Relaxed structures from a DFT study of the etch step (*O)3SiF + H2O(g) → (*O)2SiF(OH) + *OH (H2O breaking the Si-O back bond; biaxially strained by +4%) on α-cristobalite SiO2(101) with 4.9 single silanols per nm²

They can include metastable forms, forms that only their symmetry keeps from distorting, and reference structures, such as a clean host or a free molecule. Many lattices were held, and may come from another functional. Learned potentials proposed many of the starting structures, and made any amorphous part.

A slab (1 F, 15 H, 63 O and 32 Si atoms), relaxed in r2SCAN+rVV10 with the first 40 atoms held:
111
Lattice="13.371 0 0 -2.1345 13.1995 0 0 0 22.5" pbc="T T F"
H 7.363 2.926 6
H 3.487 6.226 6
H -0.39 9.526 6
H 9.105 12.826 6
H 1.799 0.191 6.474
H 11.294 3.491 6.474
H 7.417 6.791 6.474
H 3.541 10.091 6.474
O 6.095 1.146 7.332
O 2.218 4.446 7.332
O 11.713 7.746 7.332
O 7.837 11.046 7.332
Si 6.853 2.644 7.355
Si 2.976 5.944 7.355
Si -0.9 9.243 7.355
Si 8.595 12.543 7.355
Si 2.344 0.306 7.843
O 9.637 0.539 7.774
Si 11.839 3.606 7.843
O 5.761 3.838 7.774
Si 7.962 6.906 7.843
O 1.884 7.138 7.774
Si 4.086 10.206 7.843
O 11.379 10.438 7.774
O 0 2.928 7.898
O 9.494 6.228 7.898
O 5.618 9.528 7.898
O 1.742 12.828 7.898
Si 5.441 0.018 8.345
O 2.478 1.913 8.29
Si 1.565 3.317 8.345
O 11.973 5.213 8.29
Si 11.059 6.617 8.345
O 8.097 8.513 8.29
Si 7.183 9.917 8.345
O 4.22 11.813 8.29
O 8.118 2.68 8.414
O 4.241 5.98 8.414
O 0.365 9.28 8.414
O 9.86 12.58 8.414
Si 9.468 1.819 8.775
O 10.785 2.783 8.768
Si 5.591 5.118 8.78
O 6.909 6.082 8.769
Si 1.714 8.419 8.777
O 3.033 9.381 8.771
Si 11.208 11.718 8.777
O -0.843 12.68 8.77
O 5.477 0.602 9.845
O 1.604 3.917 9.837
O 11.104 7.216 9.837
O 7.208 10.51 9.841
O 9.314 1.269 10.284
O 5.432 4.571 10.289
O 1.538 7.88 10.287
O 11.027 11.169 10.282
Si 1.068 3.677 11.341
Si 10.557 6.984 11.338
Si 4.942 0.375 11.352
O 0.19 2.318 11.361
O 9.652 5.643 11.354
O 5.798 8.93 11.4
Si 6.691 10.277 11.354
O 1.905 12.232 11.386
Si 9.799 1.563 11.797
O 4.062 1.657 11.775
Si 5.904 4.847 11.812
O 0.17 4.947 11.767
Si 2.021 8.133 11.807
O 9.68 8.268 11.761
Si -1.849 11.435 11.796
O 5.799 11.556 11.783
O 11.313 1.065 12.02
O 7.425 4.359 12.028
O 3.541 7.638 11.992
O -0.326 10.936 11.966
O 9.74 3.135 12.138
O 5.842 6.418 12.164
O 1.966 9.701 12.192
O -1.895 13.007 12.153
O 2.333 3.587 12.341
O 11.815 6.868 12.345
O 7.963 10.19 12.339
O 6.212 0.27 12.351
Si 12.877 1.232 12.361
Si 8.989 4.549 12.357
Si 5.094 7.833 12.375
Si 1.224 11.125 12.359
O 8.804 0.709 12.749
Si 5.494 12.809 12.743
Si 3.724 2.887 12.773
O 4.923 3.976 12.761
Si -0.161 6.174 12.769
O 1.04 7.264 12.756
Si 9.35 9.487 12.773
O 10.554 10.573 12.763
O 13.027 1.733 13.899
O 9.149 5.042 13.897
O 5.163 8.321 13.919
O 1.376 11.655 13.891
F 5.358 12.289 14.228
H 0.522 1.635 14.307
O 3.44 2.352 14.281
H 10.01 4.918 14.307
O -0.433 5.645 14.282
H 6.028 8.452 14.32
O 9.076 8.946 14.278
H 1.852 11.092 14.505
H 4.084 1.762 14.68
H 0.246 5.113 14.704
H 9.724 8.362 14.678

A slab (1 F, 17 H, 64 O and 32 Si atoms), relaxed in r2SCAN+rVV10 with the first 40 atoms held:
114
Lattice="13.371 0 0 -2.1345 13.1995 0 0 0 22.5" pbc="T T F"
H 7.363 2.926 6
H 3.487 6.226 6
H -0.39 9.526 6
H 9.105 12.826 6
H 1.799 0.191 6.474
H 11.294 3.491 6.474
H 7.417 6.791 6.474
H 3.541 10.091 6.474
O 6.095 1.146 7.332
O 2.218 4.446 7.332
O 11.713 7.746 7.332
O 7.837 11.046 7.332
Si 6.853 2.644 7.355
Si 2.976 5.944 7.355
Si -0.9 9.243 7.355
Si 8.595 12.543 7.355
Si 2.344 0.306 7.843
O 9.637 0.539 7.774
Si 11.839 3.606 7.843
O 5.761 3.838 7.774
Si 7.962 6.906 7.843
O 1.884 7.138 7.774
Si 4.086 10.206 7.843
O 11.379 10.438 7.774
O 0 2.928 7.898
O 9.494 6.228 7.898
O 5.618 9.528 7.898
O 1.742 12.828 7.898
Si 5.441 0.018 8.345
O 2.478 1.913 8.29
Si 1.565 3.317 8.345
O 11.973 5.213 8.29
Si 11.059 6.617 8.345
O 8.097 8.513 8.29
Si 7.183 9.917 8.345
O 4.22 11.813 8.29
O 8.118 2.68 8.414
O 4.241 5.98 8.414
O 0.365 9.28 8.414
O 9.86 12.58 8.414
Si 9.469 1.819 8.776
O 10.784 2.786 8.768
Si 5.592 5.118 8.779
O 6.907 6.084 8.768
Si 1.715 8.418 8.776
O 3.03 9.385 8.769
Si 11.21 11.716 8.774
O -0.847 12.687 8.768
O 5.468 0.611 9.844
O 1.588 3.909 9.842
O 11.091 7.22 9.839
O 7.197 10.517 9.84
O 9.333 1.265 10.287
O 5.449 4.566 10.291
O 1.57 7.861 10.286
O 11.077 11.138 10.276
Si 4.836 0.423 11.318
Si 0.972 3.743 11.324
O 9.496 5.741 11.305
Si 10.465 7.036 11.315
O 5.638 9.02 11.342
Si 6.592 10.328 11.326
O 1.735 12.324 11.31
O 0.016 2.439 11.364
O 3.996 1.745 11.703
O 0.125 5.065 11.686
O 9.625 8.354 11.708
O 5.732 11.641 11.712
Si 9.42 1.834 11.799
Si 5.542 5.124 11.808
Si 1.665 8.423 11.799
Si 11.155 11.722 11.782
O 10.456 13.174 11.789
O 8.735 3.292 11.858
O 4.828 6.569 11.881
O 0.955 9.871 11.871
Si 12.484 1.49 12.325
O 10.947 1.97 12.3
Si 8.62 4.83 12.33
O 7.072 5.279 12.294
O 3.193 8.577 12.287
Si 0.849 11.415 12.329
O -0.69 11.889 12.284
O 6.037 0.229 12.384
O 2.19 3.585 12.373
O 11.672 6.855 12.375
Si 4.74 8.113 12.352
O 7.81 10.167 12.366
O 8.596 0.809 12.731
Si 3.617 2.922 12.749
Si -0.258 6.227 12.746
O 10.39 10.671 12.741
Si 5.368 12.837 12.726
O 4.77 4.058 12.751
O 0.886 7.371 12.75
Si 9.242 9.531 12.75
O 12.984 1.632 13.873
O 9.127 5.069 13.855
O 5.207 8.333 13.886
O 1.342 11.65 13.859
H 0.561 1.632 14.044
H 10.038 4.848 14.074
H 6.143 8.384 14.099
H 2.221 11.352 14.108
O 3.369 2.323 14.238
O -0.467 5.623 14.239
F 5.258 12.248 14.185
O 9.03 8.956 14.254
H 4.04 1.758 14.63
H 9.657 8.314 14.597
O 8.777 12.815 14.621
H 0.293 5.256 14.696
H 11.657 0.207 14.785
H 9.056 11.964 14.971

A slab (1 F, 17 H, 64 O and 32 Si atoms), relaxed in r2SCAN+rVV10 with the first 40 atoms held:
114
Lattice="13.371 0 0 -2.1345 13.1995 0 0 0 22.5" pbc="T T F"
H 7.363 2.926 6
H 3.487 6.226 6
H -0.39 9.526 6
H 9.105 12.826 6
H 1.799 0.191 6.474
H 11.294 3.491 6.474
H 7.417 6.791 6.474
H 3.541 10.091 6.474
O 6.095 1.146 7.332
O 2.218 4.446 7.332
O 11.713 7.746 7.332
O 7.837 11.046 7.332
Si 6.853 2.644 7.355
Si 2.976 5.944 7.355
Si -0.9 9.243 7.355
Si 8.595 12.543 7.355
Si 2.344 0.306 7.843
O 9.637 0.539 7.774
Si 11.839 3.606 7.843
O 5.761 3.838 7.774
Si 7.962 6.906 7.843
O 1.884 7.138 7.774
Si 4.086 10.206 7.843
O 11.379 10.438 7.774
O 0 2.928 7.898
O 9.494 6.228 7.898
O 5.618 9.528 7.898
O 1.742 12.828 7.898
Si 5.441 0.018 8.345
O 2.478 1.913 8.29
Si 1.565 3.317 8.345
O 11.973 5.213 8.29
Si 11.059 6.617 8.345
O 8.097 8.513 8.29
Si 7.183 9.917 8.345
O 4.22 11.813 8.29
O 8.118 2.68 8.414
O 4.241 5.98 8.414
O 0.365 9.28 8.414
O 9.86 12.58 8.414
Si 9.469 1.818 8.776
O 10.783 2.788 8.766
Si 5.592 5.116 8.781
O 6.905 6.086 8.767
Si 1.712 8.417 8.779
O 3.03 9.382 8.77
Si 11.206 11.717 8.776
O -0.845 12.68 8.769
O 1.625 3.955 9.821
O 11.126 7.235 9.828
O 5.453 0.582 9.857
O 7.183 10.497 9.852
O 9.357 1.263 10.289
O 5.466 4.55 10.291
O 1.545 7.867 10.289
O 11.028 11.163 10.283
Si 4.8 0.395 11.323
O 0.132 2.396 11.275
Si 1.015 3.751 11.298
O 9.43 5.848 11.259
Si 10.466 7.084 11.289
O 5.578 8.975 11.303
Si 6.554 10.268 11.322
O 1.687 12.306 11.321
O 9.692 8.445 11.648
O 3.979 1.731 11.696
O 8.785 3.367 11.719
O 0.1 5.021 11.684
O 5.722 11.589 11.748
O 12.551 0.013 11.835
Si 9.509 1.928 11.752
Si 5.555 5.088 11.815
Si 1.629 8.395 11.816
Si 11.098 11.75 11.787
O 4.827 6.521 11.892
O 0.944 9.854 11.922
O 11.046 2.139 12.215
Si 12.55 1.56 12.289
Si 8.637 4.869 12.281
O 7.076 5.263 12.324
Si 4.71 8.066 12.343
O 3.156 8.474 12.311
Si 0.796 11.406 12.349
O -0.743 11.876 12.268
O 5.988 0.184 12.417
O 2.228 3.632 12.357
O 11.634 6.825 12.374
O 7.747 10.069 12.388
Si 3.622 2.91 12.747
Si -0.299 6.183 12.739
O 0.827 7.34 12.745
Si 9.224 9.532 12.747
O 8.755 0.908 12.757
O 4.806 4.009 12.762
O 10.291 10.747 12.764
Si 4.805 12.186 12.924
F 3.801 10.977 13.299
H 8.974 0.875 13.692
O 13.045 1.779 13.822
O 9.204 5.039 13.794
H 10.156 4.998 13.936
O 5.234 8.315 13.862
O 1.225 11.677 13.892
H 0.596 1.597 14.034
H 6.165 8.158 14.05
H 2.095 11.33 14.117
O 3.343 2.296 14.225
O -0.54 5.562 14.221
O 9.054 8.871 14.219
O 5.508 12.492 14.36
H 3.945 1.629 14.565
H 0.101 4.94 14.574
H 9.793 8.393 14.603
H 5.442 11.768 14.99

A slab (1 F, 17 H, 64 O and 32 Si atoms), relaxed in r2SCAN+rVV10 with the first 40 atoms held:
114
Lattice="13.371 0 0 -2.1345 13.1995 0 0 0 22.5" pbc="T T F"
H 7.363 2.926 6
H 3.487 6.226 6
H -0.39 9.526 6
H 9.105 12.826 6
H 1.799 0.191 6.474
H 11.294 3.491 6.474
H 7.417 6.791 6.474
H 3.541 10.091 6.474
O 6.095 1.146 7.332
O 2.218 4.446 7.332
O 11.713 7.746 7.332
O 7.837 11.046 7.332
Si 6.853 2.644 7.355
Si 2.976 5.944 7.355
Si -0.9 9.243 7.355
Si 8.595 12.543 7.355
Si 2.344 0.306 7.843
O 9.637 0.539 7.774
Si 11.839 3.606 7.843
O 5.761 3.838 7.774
Si 7.962 6.906 7.843
O 1.884 7.138 7.774
Si 4.086 10.206 7.843
O 11.379 10.438 7.774
O 0 2.928 7.898
O 9.494 6.228 7.898
O 5.618 9.528 7.898
O 1.742 12.828 7.898
Si 5.441 0.018 8.345
O 2.478 1.913 8.29
Si 1.565 3.317 8.345
O 11.973 5.213 8.29
Si 11.059 6.617 8.345
O 8.097 8.513 8.29
Si 7.183 9.917 8.345
O 4.22 11.813 8.29
O 8.118 2.68 8.414
O 4.241 5.98 8.414
O 0.365 9.28 8.414
O 9.86 12.58 8.414
Si 9.469 1.82 8.772
O 10.785 2.783 8.768
Si 5.591 5.118 8.781
O 6.908 6.083 8.769
Si 1.713 8.418 8.776
O 3.034 9.379 8.771
Si 11.209 11.717 8.779
O -0.844 12.681 8.768
O 5.49 0.608 9.842
O 1.603 3.922 9.836
O 11.104 7.213 9.837
O 7.201 10.505 9.847
O 9.315 1.265 10.279
O 5.427 4.582 10.295
O 1.533 7.86 10.278
O 11.036 11.171 10.285
Si 4.937 0.363 11.341
Si 1.072 3.687 11.343
Si 10.555 6.992 11.339
O 0.191 2.33 11.365
O 9.637 5.659 11.361
O 5.795 8.923 11.41
Si 6.694 10.269 11.361
O 1.909 12.22 11.353
O 9.688 8.285 11.75
O 4.055 1.643 11.765
Si 9.805 1.573 11.786
Si 5.896 4.836 11.822
O 0.175 4.956 11.773
Si 2.009 8.139 11.794
Si -1.836 11.446 11.799
O 5.801 11.544 11.807
O 11.315 1.071 12.013
O 7.419 4.354 12.027
O 3.531 7.634 11.985
O -0.318 10.95 11.982
O 9.742 3.146 12.115
O 1.972 9.706 12.147
O -1.891 13.02 12.147
O 5.833 6.408 12.196
O 6.205 0.259 12.349
O 2.342 3.593 12.336
O 11.808 6.866 12.348
O 7.961 10.176 12.35
Si 12.879 1.241 12.361
Si 8.983 4.552 12.355
Si 5.079 7.821 12.364
Si 1.238 11.134 12.372
O 8.804 0.722 12.738
Si 5.498 12.825 12.729
Si 3.719 2.867 12.771
O 4.917 3.959 12.765
Si -0.162 6.184 12.773
O 1.036 7.275 12.756
Si 9.364 9.496 12.774
O 10.556 10.59 12.765
O 13.013 1.738 13.9
O 9.132 5.027 13.9
O 5.134 8.327 13.919
O 1.425 11.631 13.891
F 5.382 12.332 14.238
H 0.507 1.664 14.315
O 3.441 2.311 14.271
H 10.005 4.966 14.299
O -0.43 5.664 14.288
O 9.108 8.946 14.279
H 5.987 8.309 14.365
H 2.122 11.151 14.408
H 3.914 1.525 14.557
H 0.28 5.208 14.745
H 9.838 8.526 14.738
H 3.851 9.612 14.749
O 3.458 10.411 15.137
H 4.17 11.062 15.09

A slab (1 F, 17 H, 64 O and 32 Si atoms), relaxed in r2SCAN+rVV10 with the first 40 atoms held:
114
Lattice="13.371 0 0 -2.1345 13.1995 0 0 0 22.5" pbc="T T F"
H 7.363 2.926 6
H 3.487 6.226 6
H -0.39 9.526 6
H 9.105 12.826 6
H 1.799 0.191 6.474
H 11.294 3.491 6.474
H 7.417 6.791 6.474
H 3.541 10.091 6.474
O 6.095 1.146 7.332
O 2.218 4.446 7.332
O 11.713 7.746 7.332
O 7.837 11.046 7.332
Si 6.853 2.644 7.355
Si 2.976 5.944 7.355
Si -0.9 9.243 7.355
Si 8.595 12.543 7.355
Si 2.344 0.306 7.843
O 9.637 0.539 7.774
Si 11.839 3.606 7.843
O 5.761 3.838 7.774
Si 7.962 6.906 7.843
O 1.884 7.138 7.774
Si 4.086 10.206 7.843
O 11.379 10.438 7.774
O 0 2.928 7.898
O 9.494 6.228 7.898
O 5.618 9.528 7.898
O 1.742 12.828 7.898
Si 5.441 0.018 8.345
O 2.478 1.913 8.29
Si 1.565 3.317 8.345
O 11.973 5.213 8.29
Si 11.059 6.617 8.345
O 8.097 8.513 8.29
Si 7.183 9.917 8.345
O 4.22 11.813 8.29
O 8.118 2.68 8.414
O 4.241 5.98 8.414
O 0.365 9.28 8.414
O 9.86 12.58 8.414
Si 9.47 1.821 8.777
O 10.786 2.784 8.769
Si 5.591 5.117 8.783
O 6.908 6.083 8.767
Si 1.713 8.417 8.776
O 3.031 9.383 8.772
Si 11.206 11.717 8.775
O -0.842 12.676 8.772
O 5.452 0.589 9.85
O 1.611 3.927 9.831
O 11.123 7.229 9.83
O 7.203 10.512 9.843
O 9.327 1.286 10.294
O 5.441 4.571 10.293
O 1.535 7.865 10.28
O 11.009 11.167 10.279
Si 1.105 3.669 11.342
O 9.687 5.608 11.294
Si 10.576 6.96 11.322
Si 4.962 0.398 11.377
O 0.271 2.28 11.359
O 5.811 8.926 11.409
Si 6.711 10.267 11.363
O 1.95 12.239 11.497
Si 9.838 1.569 11.802
O 4.081 1.669 11.806
Si 5.917 4.845 11.816
O 0.162 4.908 11.772
Si 2.023 8.108 11.8
O 9.668 8.219 11.757
Si 11.515 11.41 11.791
O 5.826 11.54 11.825
O -0.329 10.899 11.923
O 11.36 1.088 12.004
O 7.448 4.37 12.016
O 3.549 7.63 11.973
O 9.755 3.133 12.178
O 5.859 6.419 12.164
O 1.952 9.676 12.183
O -1.887 12.975 12.177
O 6.276 0.311 12.316
O 2.376 3.626 12.327
Si 9.012 4.558 12.335
O 11.826 6.848 12.338
O 7.995 10.176 12.332
Si 12.924 1.223 12.363
Si 5.097 7.826 12.374
Si 1.209 11.093 12.357
O 1.05 7.23 12.749
Si 5.533 12.826 12.74
O 8.871 0.69 12.761
Si 3.741 2.899 12.82
O 4.956 3.977 12.777
Si -0.155 6.144 12.768
Si 9.366 9.441 12.774
O 10.568 10.53 12.763
O 9.196 5.133 13.849
O 13.071 1.735 13.898
O 5.144 8.31 13.919
O 1.314 11.579 13.92
F 5.34 12.361 14.245
H 0.582 1.71 14.285
O 3.435 2.383 14.308
H 10.038 4.949 14.28
O -0.43 5.623 14.281
H 5.997 8.447 14.339
O 9.141 8.875 14.277
H 9.389 7.961 14.446
H 0.952 10.987 14.586
H 4.036 1.713 14.719
H 0.225 5.052 14.69
H 2.326 12.817 14.8
H 5.808 0.23 15.218
O 4.856 0.36 15.29

A slab (1 F, 17 H, 64 O and 32 Si atoms), relaxed in r2SCAN+rVV10 with the first 40 atoms held:
114
Lattice="13.371 0 0 -2.1345 13.1995 0 0 0 22.5" pbc="T T F"
H 7.363 2.926 6
H 3.487 6.226 6
H -0.39 9.526 6
H 9.105 12.826 6
H 1.799 0.191 6.474
H 11.294 3.491 6.474
H 7.417 6.791 6.474
H 3.541 10.091 6.474
O 6.095 1.146 7.332
O 2.218 4.446 7.332
O 11.713 7.746 7.332
O 7.837 11.046 7.332
Si 6.853 2.644 7.355
Si 2.976 5.944 7.355
Si -0.9 9.243 7.355
Si 8.595 12.543 7.355
Si 2.344 0.306 7.843
O 9.637 0.539 7.774
Si 11.839 3.606 7.843
O 5.761 3.838 7.774
Si 7.962 6.906 7.843
O 1.884 7.138 7.774
Si 4.086 10.206 7.843
O 11.379 10.438 7.774
O 0 2.928 7.898
O 9.494 6.228 7.898
O 5.618 9.528 7.898
O 1.742 12.828 7.898
Si 5.441 0.018 8.345
O 2.478 1.913 8.29
Si 1.565 3.317 8.345
O 11.973 5.213 8.29
Si 11.059 6.617 8.345
O 8.097 8.513 8.29
Si 7.183 9.917 8.345
O 4.22 11.813 8.29
O 8.118 2.68 8.414
O 4.241 5.98 8.414
O 0.365 9.28 8.414
O 9.86 12.58 8.414
Si 9.469 1.819 8.776
O 10.785 2.784 8.768
Si 5.591 5.119 8.782
O 6.909 6.083 8.769
Si 1.713 8.417 8.775
O 3.033 9.379 8.771
Si 11.209 11.718 8.78
O -0.845 12.682 8.768
O 5.48 0.605 9.842
O 1.607 3.921 9.836
O 11.103 7.216 9.837
O 7.205 10.509 9.842
O 9.315 1.269 10.284
O 5.429 4.593 10.299
O 1.537 7.843 10.272
O 11.039 11.175 10.288
Si 4.913 0.394 11.341
O 0.142 2.355 11.345
Si 1.048 3.697 11.333
O 9.605 5.677 11.346
Si 10.531 7.004 11.331
Si 6.662 10.297 11.347
O 5.744 8.961 11.388
O 1.841 12.28 11.369
O 4.058 1.703 11.737
O 0.163 4.984 11.742
O 9.667 8.303 11.731
Si 9.765 1.586 11.803
Si 5.867 4.877 11.83
Si 1.974 8.16 11.792
Si 11.499 11.465 11.812
O 5.78 11.585 11.76
O 3.491 7.665 12.042
O -0.358 10.979 12.042
O 11.28 1.11 12.064
O 9.691 3.163 12.118
O 7.387 4.404 12.076
O 1.926 9.738 12.087
O -1.938 13.043 12.144
O 5.797 6.453 12.183
O 6.171 0.276 12.354
Si 12.852 1.271 12.362
O 2.295 3.592 12.354
Si 8.959 4.582 12.361
O 11.774 6.875 12.357
Si 5.049 7.867 12.365
O 7.914 10.183 12.354
Si 1.212 11.162 12.375
O 8.76 0.737 12.747
Si 5.459 12.826 12.737
Si 3.697 2.897 12.767
O 4.87 4.016 12.771
Si -0.189 6.192 12.759
O 0.983 7.315 12.756
Si 9.322 9.503 12.764
O 10.499 10.615 12.762
O 13.05 1.789 13.892
O 9.164 5.074 13.897
O 5.142 8.393 13.914
O 1.474 11.622 13.896
F 5.338 12.279 14.212
H 0.539 1.631 14.295
O 3.432 2.316 14.26
H 10.033 4.938 14.287
O -0.43 5.628 14.265
H 6.017 8.524 14.295
O 9.068 8.926 14.259
H 2.018 11.001 14.435
H 3.987 1.597 14.575
H 0.137 4.917 14.572
H 9.695 8.293 14.617
H 3.729 9.387 14.772
O 2.947 9.767 15.209
H 2.426 9.007 15.486

A slab (1 F, 17 H, 64 O and 32 Si atoms), relaxed in r2SCAN+rVV10 with the first 40 atoms held:
114
Lattice="13.371 0 0 -2.1345 13.1995 0 0 0 22.5" pbc="T T F"
H 7.363 2.926 6
H 3.487 6.226 6
H -0.39 9.526 6
H 9.105 12.826 6
H 1.799 0.191 6.474
H 11.294 3.491 6.474
H 7.417 6.791 6.474
H 3.541 10.091 6.474
O 6.095 1.146 7.332
O 2.218 4.446 7.332
O 11.713 7.746 7.332
O 7.837 11.046 7.332
Si 6.853 2.644 7.355
Si 2.976 5.944 7.355
Si -0.9 9.243 7.355
Si 8.595 12.543 7.355
Si 2.344 0.306 7.843
O 9.637 0.539 7.774
Si 11.839 3.606 7.843
O 5.761 3.838 7.774
Si 7.962 6.906 7.843
O 1.884 7.138 7.774
Si 4.086 10.206 7.843
O 11.379 10.438 7.774
O 0 2.928 7.898
O 9.494 6.228 7.898
O 5.618 9.528 7.898
O 1.742 12.828 7.898
Si 5.441 0.018 8.345
O 2.478 1.913 8.29
Si 1.565 3.317 8.345
O 11.973 5.213 8.29
Si 11.059 6.617 8.345
O 8.097 8.513 8.29
Si 7.183 9.917 8.345
O 4.22 11.813 8.29
O 8.118 2.68 8.414
O 4.241 5.98 8.414
O 0.365 9.28 8.414
O 9.86 12.58 8.414
Si 9.469 1.819 8.776
O 10.783 2.786 8.767
Si 5.592 5.118 8.778
O 6.907 6.085 8.767
Si 1.715 8.418 8.777
O 3.029 9.385 8.768
Si 11.209 11.717 8.777
O -0.846 12.684 8.767
O 5.466 0.604 9.847
O 1.594 3.915 9.839
O 11.104 7.221 9.836
O 7.195 10.52 9.84
O 9.332 1.265 10.288
O 5.452 4.566 10.289
O 1.571 7.859 10.287
O 11.066 11.152 10.283
Si 4.825 0.423 11.318
O -0.021 2.452 11.315
Si 0.955 3.738 11.31
O 9.464 5.779 11.29
Si 10.461 7.052 11.306
O 5.571 9.06 11.307
Si 6.574 10.331 11.319
O 1.711 12.335 11.317
O 4 1.757 11.696
O 0.121 5.069 11.677
O 9.65 8.389 11.68
O 5.759 11.67 11.72
O 12.601 0.003 11.803
Si 9.416 1.863 11.789
O 8.73 3.321 11.817
Si 5.529 5.136 11.803
Si 1.646 8.419 11.802
Si 11.137 11.741 11.789
O 4.827 6.587 11.855
O 0.946 9.872 11.86
Si 12.478 1.52 12.333
O 10.935 1.996 12.308
Si 8.609 4.851 12.315
O 7.055 5.283 12.307
Si 4.721 8.127 12.336
O 3.167 8.566 12.315
Si 0.834 11.412 12.331
O -0.708 11.877 12.299
O 6.025 0.22 12.387
O 2.162 3.562 12.373
O 11.65 6.847 12.382
O 7.768 10.095 12.368
O 8.567 0.866 12.74
Si 3.603 2.928 12.743
O 4.738 4.081 12.743
Si -0.278 6.217 12.743
O 0.85 7.377 12.749
Si 9.228 9.532 12.744
O 10.339 10.71 12.747
Si 5.369 12.863 12.722
O 9.136 5.07 13.835
O 13.015 1.742 13.851
O 5.226 8.35 13.858
O 1.334 11.634 13.862
H 0.585 1.631 14.017
H 10.071 4.932 14.02
H 6.169 8.366 14.05
H 2.195 11.289 14.114
O 8.521 12.612 14.122
O 3.378 2.323 14.233
O -0.495 5.598 14.229
O 9.051 8.927 14.241
F 5.283 12.299 14.197
H 4.062 1.768 14.614
H 0.191 5.039 14.603
H 9.723 8.329 14.577
H 9.087 12.067 14.678
H 8.003 13.141 14.738

A slab (1 F, 15 H, 63 O and 32 Si atoms), relaxed in r2SCAN+rVV10 with the first 40 atoms held:
111
Lattice="13.371 0 0 -2.1345 13.1995 0 0 0 22.5" pbc="T T F"
H 7.363 2.926 6
H 3.487 6.226 6
H -0.39 9.526 6
H 9.105 12.826 6
H 1.799 0.191 6.474
H 11.294 3.491 6.474
H 7.417 6.791 6.474
H 3.541 10.091 6.474
O 6.095 1.146 7.332
O 2.218 4.446 7.332
O 11.713 7.746 7.332
O 7.837 11.046 7.332
Si 6.853 2.644 7.355
Si 2.976 5.944 7.355
Si -0.9 9.243 7.355
Si 8.595 12.543 7.355
Si 2.344 0.306 7.843
O 9.637 0.539 7.774
Si 11.839 3.606 7.843
O 5.761 3.838 7.774
Si 7.962 6.906 7.843
O 1.884 7.138 7.774
Si 4.086 10.206 7.843
O 11.379 10.438 7.774
O 0 2.928 7.898
O 9.494 6.228 7.898
O 5.618 9.528 7.898
O 1.742 12.828 7.898
Si 5.441 0.018 8.345
O 2.478 1.913 8.29
Si 1.565 3.317 8.345
O 11.973 5.213 8.29
Si 11.059 6.617 8.345
O 8.097 8.513 8.29
Si 7.183 9.917 8.345
O 4.22 11.813 8.29
O 8.118 2.68 8.414
O 4.241 5.98 8.414
O 0.365 9.28 8.414
O 9.86 12.58 8.414
Si 9.469 1.819 8.775
O 10.786 2.783 8.769
Si 5.592 5.118 8.78
O 6.908 6.082 8.768
Si 1.714 8.419 8.778
O 3.033 9.382 8.77
Si 11.206 11.717 8.777
O -0.844 12.678 8.77
O 5.479 0.602 9.845
O 1.603 3.915 9.839
O 11.112 7.22 9.835
O 7.207 10.511 9.841
O 9.312 1.274 10.285
O 5.437 4.569 10.29
O 1.538 7.885 10.29
O 11.014 11.165 10.279
Si 1.073 3.674 11.345
O 9.655 5.632 11.326
Si 10.559 6.975 11.33
Si 4.948 0.377 11.354
O 0.207 2.308 11.373
O 5.804 8.934 11.407
Si 6.696 10.281 11.356
O 1.911 12.234 11.39
Si 9.801 1.561 11.799
O 4.066 1.659 11.774
Si 5.906 4.85 11.813
O 0.169 4.94 11.772
Si 2.018 8.14 11.811
O 9.672 8.251 11.754
Si 11.513 11.423 11.793
O 5.805 11.559 11.786
O -0.335 10.913 11.945
O 11.317 1.063 12.01
O 7.43 4.369 12.034
O 3.541 7.651 11.995
O 9.741 3.133 12.148
O 5.837 6.421 12.159
O 1.947 9.704 12.208
O -1.899 12.994 12.157
O 2.341 3.592 12.343
Si 8.997 4.552 12.347
O 11.81 6.853 12.345
O 7.974 10.196 12.336
O 6.218 0.274 12.351
Si 12.88 1.223 12.363
Si 5.094 7.839 12.378
Si 1.211 11.134 12.351
Si 5.497 12.81 12.749
O 8.809 0.71 12.753
Si 3.73 2.888 12.773
O 4.93 3.975 12.763
Si -0.16 6.172 12.77
O 1.041 7.26 12.756
Si 9.35 9.47 12.77
O 10.554 10.556 12.765
O 13.009 1.717 13.905
O 9.185 5.078 13.876
O 5.167 8.313 13.925
O 1.374 11.728 13.856
F 5.364 12.293 14.234
H 0.517 1.708 14.297
O 3.448 2.348 14.28
H 10.024 4.873 14.302
O -0.424 5.653 14.287
H 6.029 8.473 14.321
O 9.087 8.907 14.269
H 9.574 8.128 14.549
H 1.241 11.135 14.598
H 4.073 1.725 14.659
H 0.306 5.245 14.758
